{"compound": "product complex of the gas-phase ligand exchange Rh(CH2CHCH2)3 + SiH3N(CH3)2 → Rh(CH2CHCH2)2(N(CH3)2) + SiH3CH2CHCH2", "system": "multiplicity: singlet", "method": "ωB97X-D3(BJ)", "Si–C separation for the bond created by the reaction [Å]": 1.90, "Mayer bond order of the Si–C bond formed in the reaction": 0.97}
{"compound": "first transition state in the aqueous cleavage of the Si-C bond of Si(CH2SiH3)F2-CH2SiH3 (a cluster model of SiC or SiCO) by acid hydrolysis with H3O⁺", "system": "3 further explicit waters, etchant at 1 mol/L, direct path with no adduct; at this point: H transfer", "method": "B3LYP-D4/C-PCM", "distance between the central Si and the leaving C [Å]": 1.899, "imaginary frequency magnitude [cm-1]": 616}
{"compound": "gaseous SiMe2(OSiMe3)⁺", "system": "singlet, cation of: dimethyl(trimethylsiloxo)silicon", "method": "ωB97X-D3(BJ)", "center-to-ligand Si-C separation [Å]": 1.823, "center-to-ligand Si-O separation [Å]": 1.549, "C-Si-C angle (at the central atom) [degrees]": 122, "C-Si-O angle (at the central atom) [degrees]": 119}
{"compound": "exit-channel complex of the gas-phase Pt(CH₂CHCH₂)₂ + SiH₂Cl₂ → Pt(CH₂CHCH₂)Cl + SiH₂ClCH₂CHCH₂ ligand exchange", "system": "multiplicity: singlet", "method": "ωB97X-D3(BJ)", "Si–C separation for the bond created by the reaction [Å]": 1.87, "Mayer bond order of the Si–C bond formed in the reaction": 1.06}
{"compound": "second transition state in the aqueous cleavage of the Si-C bond of Si(OH)3-CH=CH2 (a cluster model of a low-k film, as made or after a plasma) by HF2⁻", "system": "3 further explicit waters, etchant at 1 mol/L, associative path; at this point: Si-C breaks and H transfer", "method": "B3LYP-D4/C-PCM", "distance between the central Si and the leaving C [Å]": 2.216, "imaginary frequency magnitude [cm-1]": 912}
{"compound": "gaseous SiMe(OMe)2⁻", "system": "singlet, anion of: dimethoxo(methyl)silicon", "method": "ωB97X-D3(BJ)", "center-to-ligand Si-C separation [Å]": 1.942, "center-to-ligand Si-O separation [Å]": 1.746, "θ_min(C–Si–O) [degrees]": 94, "max. bond angle C-Si-O [degrees]": 101, "angle O-Si-O [degrees]": 100}
{"compound": "gaseous Si(iPr)(NMe2)3", "method": "PBE0-D3(BJ)", "central-atom-to-ligand Si-C distance [Å]": 1.888, "central-atom-to-ligand Si-N distance [Å]": 1.730, "q(Si) of the central atom, IAO [e]": 1.39, "q(Si) of the central atom from Bader analysis [e]": 3.06}
{"compound": "second intermediate in the aqueous cleavage of the Si-C bond of SiF3-CH(SiH3)2 (a cluster model of SiC or SiCO) by OH⁻", "system": "3 further explicit waters, etchant at 1 mol/L, associative path; at this point: with the bond broken and a new group on the center", "method": "B3LYP-D4/C-PCM", "distance between the central Si and the leaving C [Å]": 3.987, "Si-O bond length (entering group) [Å]": 1.571, "new bond–leaving group bond angle [degrees]": 79}